DFT results

Task: estimate the optB88-vdW//r2SCAN+rVV10 result for tricarbonyl(trimethylenemethane)ruthenium adsorbed on a full inhibitor layer of 3-hexyne (bound by hexyne → C6H9* + H*; 2.6 per nm²), less one molecule per cell, on bare C54-TiSi2(001) (1.57 nm² cell) (remark: not checked against measurements; the slab has a lower form).
Answer: molecular adsorption energy (negative if bound) -1.12 eV

Q: What does ωB97M-V/SMD//B3LYP-D4 give for Si(OH)3-SnH3(aq) (before any attack on the bond shown by the dash)?
A: The Si-Sn Wiberg bond order (bond to the leaving group) is 0.88, the intrinsic atomic orbital charge on the central Si is 1.52 e, the intrinsic atomic orbital charge on the leaving Sn is 0.41 e, the HOMO energy is -9.431 eV and the LUMO energy (may be a diffuse state) is 0.665 eV.

Q: What does TASK on r2SCAN geometries give for 4H-SiC:Al (P63mc, [Al] = 1.0×10²¹ cm⁻³, 2.08% of C sites) (periodic array of neutral dopants, site beside 4 Si (hexagonal), at the undoped r2SCAN lattice, site symmetry 3m, no spin-orbit coupling) (remark: not checked against measurements; another form is close in energy, and other methods may prefer it; one dopant per cell can't show mixed charge states)?
A: The number of free carriers per dopant in the host's bands is 0.00.

Q: What does r²SCAN give for B_Ge in diamond-cubic Ge (in its lowest form at each charge)?
A: The isotropic principal value of the elastic dipole (positive if it expands the crystal) (charge -1, Fermi level at the valence band top) is -10.1 eV.

Q: What does r²SCAN give for Mg at the (10-12)[1-210] symmetric tilt grain boundary in hcp Ru (substituting for Ru, 5.84 solute atoms per nm²)?
A: The shortest Mg-Ru distance is 2.66 Å, the shortest Mg-Mg distance is 2.70 Å, the Bader charge of the Mg solute is 1.57 e and the expansion normal to the boundary, relative to the clean one is 0.22 Å.

Task: estimate the r2SCAN+rVV10 on rescaled r2SCAN geometries result for one C atom captured by the Cu monovacancy in CuAl2 (space group I4/mcm, tetragonal) (C next to 5 Al, including the vacancy's formation, C taken from CH4 with release of H2, removed Cu referred to the pure element) (remark: not checked against measurements).
Answer: solution energy (without zero-point energy) 3.14 eV and solution energy (with zero-point energy from r2SCAN) 2.57 eV

Q: What does r²SCAN give for a periodically ordered alloy containing 1 Se_Si per 16 Si lattice sites in Si (space group Fd-3m, cubic) (neutral Si15Se cell of symmetry F-43m, in shear on (111) along [11-2], other stresses relaxed)?
A: The distance between the Si-Si neighbours that the load stretches most (at 36.8% shear strain) is 2.446 Å, the distance between the Si-Si neighbours that the load stretches most (at 37.6% shear strain) is 2.468 Å, the distance between the Si-Si neighbours that the load stretches most (at 38.5% shear strain) is 2.475 Å and the distance between the Si-Si neighbours that the load stretches most (at 39.4% shear strain) is 2.480 Å.

Q: What does B2GP-PLYP-D3(BJ)//ωB97X-D3(BJ) give for the gas-phase ion-pair formation e⁻ + Al(OiPr)2 → Al(OiPr)⁺ + OiPr⁻ + e⁻ (remark: not checked against measurements)?
A: The thermochemical threshold energy at 0 K is 9.53 eV.

Task: estimate the GGA-PBEsol result for ScOs3B4 (space group Cmcm, orthorhombic) (r2SCAN structure, axes a < c < b).
Answer: ballistic conductance per area (across the (001) plane) 0.361 ×10¹⁵ S/m², ballistic conductance per area (across the (100) plane) 0.335 ×10¹⁵ S/m², ballistic conductance per area (across the (010) plane) 0.0695 ×10¹⁵ S/m², ballistic conductance per area (across the (110) plane) 0.325 ×10¹⁵ S/m², ballistic conductance per area (across the (101) plane) 0.338 ×10¹⁵ S/m² and ballistic conductance per area (across the (011) plane) 0.284 ×10¹⁵ S/m²

Task: estimate the harmonic transition-state theory on optB88-vdW//rev-vdW-DF2 result for the reaction AlCpI2* → AlI2* + (Cp)* on Al/Co-terminated CoAl(110) (remark: the same calculation in rev-vdW-DF2 missed its lab check on barriers; a bond is so stretched that an adsorbate may be little more than its pieces; close to its periodic image, so may depend on the cell's size; the barrier may be far too high, as the path may not begin at the reactant's lowest pose; only an estimate, as no saddle converged).
Answer: log10 of the forward rate constant in s⁻¹ (200 °C) 5.7, log10 of the forward rate constant in s⁻¹ (300 °C) 7.0 and log10 of the forward rate constant in s⁻¹ (400 °C) 8.0

Task: estimate the binary-encounter-Bethe (BEB) theory on Hartree-Fock orbitals with an ωB97M-V threshold result for gaseous GeCl3(NHMe) (name: trichloro(methylamino)germane) (remark: not checked against measurements).
Answer: total electron-impact ionization cross section at 10 eV 0.0163 Å², total electron-impact ionization cross section at 12 eV 0.258 Å², total electron-impact ionization cross section at 15 eV 1.59 Å², total electron-impact ionization cross section at 20 eV 5.40 Å², total electron-impact ionization cross section at 30 eV 10.9 Å² and total electron-impact ionization cross section at 50 eV 15.5 Å²

Task: estimate the scalar-relativistic r2SCAN result for an isolated pair of neutral Al and P atoms (lowest electronic state found, head-on collision, by centre-of-mass energy) (remark: not checked against measurements).
Answer: distance of closest approach (at 1 eV) 1.679 Å, distance of closest approach (at 3 eV) 1.581 Å, distance of closest approach (at 10 eV) 1.395 Å, distance of closest approach (at 30 eV) 1.142 Å, distance of closest approach (at 100 eV) 0.833 Å and distance of closest approach (at 300 eV) 0.605 Å

Q: What does rev-vdW-DF2//r2SCAN+rVV10 give for the reaction [C4H9O3P]H* + Hf(OtBu)4 → [C4H9O3P]Hf(OtBu)3* + tBuOH (Hf(OtBu)4 = tetrakis(tert-butoxo)hafnium) at a full inhibitor layer of butylphosphonic acid (bound by BuPO3H2 + OH* → PC4H10O3* + H2O; 3.4 per nm²) on amorphous SiO2 surface bearing 4.1 OH groups per nm² (1.45 nm² cell) (remark: not checked against measurements; a chelated product may be lower; one patch of a glass that a learned potential made; the slab has a lower form)?
A: The reaction energy (from the separated reactants to the adsorbed products) is -0.23 eV and the reaction energy (from the separated reactants to the separated products) is -0.74 eV.

Task: estimate the r2SCAN + T-matrix and Boltzmann transport result for Sn_In in wurtzite InN (charge +1, no free-carrier scattering, averaged over directions) (remark: this method missed its lab check on dopants that give free carriers; the defect's scattering is probably a little low).
Answer: lattice thermal conductivity at 300 K (1e17 defects/cm³) 118 W/(m K), lattice thermal conductivity at 300 K (1e18 defects/cm³) 117 W/(m K), lattice thermal conductivity at 300 K (1e19 defects/cm³) 115 W/(m K), lattice thermal conductivity at 300 K (1e20 defects/cm³) 97.4 W/(m K) and lattice thermal conductivity at 300 K (1e21 defects/cm³) 54.6 W/(m K)

Task: estimate the transition-state theory on r2SCAN+rVV10 (no better than guessing on published processes) result for the initial uptake of (diisopropylamino)silane after the inhibitor (dimethylamino)trimethylsilane (100 Pa; a layer with a one-molecule gap in each cell wherever it stays) on bare W(110) against amorphous Si3N4 having 4.3 NH2 and 4.3 NH sites per nm² (precursor at 10 Pa) (remark: this method missed its lab check on sticking probabilities; first steps on ideal surfaces, not a film's selectivity; one patch of a glass that a learned potential made; the slab has a lower form; this approach missed its lab check on selectivity; uptake on Si3N4 may be too low; uptake on W(110) may be too high).
Answer: log10 of the uptake rate on W(110) over that on Si3N4 (150 °C) 12.6, log10 of the uptake rate on W(110) over that on Si3N4 (250 °C) 11.4 and log10 of the uptake rate on W(110) over that on Si3N4 (350 °C) 10.6

Task: estimate the HSE result for wurtzite AlN alloyed with B and Gd at 8.33% and 8.33% of the cation sites, respectively (stress-free, one quasi-random Al40B4Gd4N48 cell, single domain) (remark: the same calculation in r2SCAN+rVV10 missed its lab check).
Answer: piezoelectric constant d33 7.6 pm/V, piezoelectric constant d31 -3.0 pm/V, piezoelectric constant d15 -3.3 pm/V and piezoelectric constant d33,f of a clamped film (along c) 5.33 pm/V

Q: What does rev-vdW-DF2//r2SCAN+rVV10 give for the reaction SiMe3(NEt2) → SiMe3* + NEt2* (SiMe3(NEt2) = (diethylamino)trimethylsilane) on amorphous Al2O3 surface bearing 7.2 OH groups per nm² (1.11 nm² cell) (remark: not checked against measurements; one patch of a glass that a learned potential made; the slab has a lower form)?
A: The reaction energy (from the separated reactants to the adsorbed products, with the surface annealed) is -0.77 eV.

Q: What does harmonic transition-state theory on r2SCAN+rVV10//rev-vdW-DF2 give for the decomposition of adsorbed SiH2N(CH3)2 to adsorbed SiHN(CH3)2 and adsorbed H on the silicon-terminated (10-11) face of hexagonal MoSi2 (remark: the same calculation in rev-vdW-DF2 missed its lab check on barriers; the surface itself rearranges)?
A: The log10 of the forward rate constant in s⁻¹ (200 °C) is 13.0, the log10 of the forward rate constant in s⁻¹ (300 °C) is 13.1, the log10 of the forward rate constant in s⁻¹ (400 °C) is 13.1 and the log10 of the backward rate constant in s⁻¹ (300 °C, per site at unit coverages) is 8.2.

Task: estimate the r²SCAN result for brittle cleavage parallel to the (211) crystallographic plane of Al (space group Fm-3m, cubic) (cut between atomic planes 0.81 Å apart).
Answer: traction (at a rigid opening of 1.05 Å) 10.3 GPa, traction (at a rigid opening of 1.4 Å) 7.37 GPa, traction (at a rigid opening of 1.9 Å) 4.71 GPa, traction (at a rigid opening of 2.6 Å) 2.39 GPa and traction (at a rigid opening of 3.6 Å) 0.81 GPa

Task: estimate the transition-state theory on r2SCAN+rVV10 result for one HF molecule in borophosphosilicate glass (BPSG) with 3 B and 2 P atoms per 14 Si atoms (Si28B6P4O75 cell) (at one cell's bottleneck, in a ring of 6 Si, 1 B and 7 O atoms, centred 1.99 Å from the nearest atom of the undisturbed glass, closest contact H to O 1.60 Å) (remark: not checked against measurements; the glass is a bond-switching model; may hold only below about 10^1 Pa; for the intact gas, which may also react with the glass; uncertain by an order of magnitude or more; a real film may be far more permeable).
Answer: log10 of the permeability in mol/(m s Pa) (that cell's, dilute gas, 25 °C) -20.1

Task: estimate the scalar-relativistic r2SCAN result for an isolated system of one neutral gallium atom and one neutral zirconium atom (lowest electronic state found, the interaction energy over the bare nuclei's repulsion) (remark: not checked against measurements; r2SCAN's free Zr atom has a configuration that isn't the lowest in CCSD(T)).
Answer: screening function (1.6 Å apart) 0.000972, screening function (1.8 Å apart) 0.000399, screening function (2 Å apart) 8.7e-05, screening function (2.2 Å apart) -0.000135 and screening function (2.4 Å apart) -0.000250

Q: What does a collision-limit estimate on r2SCAN-D4//PBE0-D3(BJ) give for the gas-phase reaction Zn(acnac)2 → Zn(acnac) + acnac (acnac: 4-methylamino-3-penten-2-onato) (remark: not checked against measurements)?
A: The log10 of an upper bound on the high-pressure rate constant in s⁻¹ (200 °C) is -22.5, the log10 of an upper bound on the high-pressure rate constant in s⁻¹ (300 °C) is -14.9 and the log10 of an upper bound on the high-pressure rate constant in s⁻¹ (400 °C) is -9.6.

Q: What does rev-vdW-DF2 give for V adatom on free-standing 1H-TaS2 monolayer with a Ta monovacancy (remark: not checked against measurements; the atom falls into the opening, which then holds it; a hop in from further out wasn't calculated; leaving the opening costs more)?
A: The barrier to pass through the sheet from where it lands is 0.00 eV.

Q: What does r2SCAN on r2SCAN+rVV10 geometries give for the adsorbed product of the step N-AlEt2* + NH3 → N-AlEt(NH2)* + C2H6 (earlier: AlEt3 monomer binds at N-H and loses Et as C2H6) on NH2/H-terminated AlN(10-10) (one NH2 on each top-layer Al, one H on each top-layer N) (coverage 1.08 per nm²) (remark: the product may have lower forms)?
A: The shift of the vacuum level by the adsorbate (relative to the adsorbate-free surface) is 0.09 eV.

Q: What does r2SCAN-D4//ωB97X-D3(BJ) give for gaseous TaF4(SMe) (name: tetrafluoro(methanethiolato)tantalum) (remark: not checked against measurements)?
A: The vertical ionization energy is 10.07 eV, the adiabatic ionization energy is 9.19 eV, the vertical electron affinity is 0.78 eV, the adiabatic electron affinity is 1.23 eV and the anion vertical detachment energy is 1.76 eV.

Q: What does DD-PBE0 on r2SCAN geometries give for an extra In atom in amorphous SiO2 with one OH group to six Si (mean over cells' lowest sites) (remark: not checked against measurements; the glass is a bond-switching model)?
A: The transition level above valence band (+3/+1) is 3.11 eV and the transition level above valence band (+1/0) is 7.94 eV.

Task: estimate the LAK on r2SCAN geometries result for an In atom (bonded to 5 O; 3.91 Å from the defect) at an O vacancy (charge +2; the missing O was bonded to 3 In; nearest metals In at 2.4 Å, In at 2.6 Å, In at 2.8 Å, In at 3.8 Å and In at 3.9 Å) in amorphous In2O3 (remark: such values missed their lab check, which had only other elements; a learned potential made the glass).
Answer: quadrupole coupling C_Q of ¹¹⁵In 237 MHz

Task: estimate the HSE06 on r2SCAN geometries result for an O atom (bonded to 2 In and 2 Zn; 3.27 Å from the defect) at interstitial H (charge -1; as a hydroxyl; nearest metals Zn at 2.2 Å, In at 2.5 Å, In at 2.7 Å, Ga at 3.3 Å and Ga at 3.3 Å) in non-crystalline In–Ga–Zn oxide with [In]:[Ga]:[Zn] = 3:1:2 (remark: such values missed their lab check; a learned potential made the glass; the structure isn't a minimum in HSE06; it may ionize in a larger cell; metals trap two of the electrons, and in HSE06 such forms are almost never as stable as charge +1; includes a lasting rearrangement of the glass).
Answer: quadrupole coupling C_Q of ¹⁷O -3.39 MHz

Q: What does PBE0-D3(BJ)//ωB97X-D3(BJ) give for the gas-phase dissociative ionization e⁻ + Mo(CO)4(NH3) → Mo(CO)4 + NH3⁺ + 2 e⁻ (remark: not checked against measurements)?
A: The thermochemical threshold energy at 0 K is 11.29 eV.

Q: What does r2SCAN-D4//ωB97X-D3(BJ) give for the gas-phase dissociative ionization e⁻ + InCl2(OMe) → InCl2 + OCH3⁺ (rearranged) + 2 e⁻ (remark: not checked against measurements)?
A: The thermochemical threshold energy at 0 K is 10.07 eV.

Task: estimate the r2SCAN ΔSCF on r2SCAN+rVV10 geometries result for a Cl atom (in ClMoO2; bonded to Mo, and to Sn of the surface) of the adsorbed product of the step MoO2Cl2 → MoO2Cl* + Cl* on clean (110) face of SnO2 in the rutile structure (coverage 0.78 per nm²) (remark: not checked against measurements; the product may have lower forms).
Answer: core-level Cl 2p3/2 binding-energy shift (relative to Cl bonded to Mo in gaseous MoO2Cl2) -1.05 eV, initial-state part of the Cl 2p3/2 shift (relative to Cl bonded to Mo in gaseous MoO2Cl2) 0.40 eV and final-state (screening) part of the Cl 2p3/2 shift (relative to Cl bonded to Mo in gaseous MoO2Cl2) -1.45 eV

Q: What does r²SCAN give for P on Si's site next to interstitial H in Si2N2O (space group Cmc21) (charge -2, C1 symmetry, local vibrational mode: the 2nd highest of 2, a bend or wag of H across its bond to N) (remark: may depend on the cell's size and k-points)?
A: The share of the mode's kinetic energy (on the defect's H) is 0.83 and the share of the mode's kinetic energy (on an N 1.07 Å from the defect's H) is 0.14.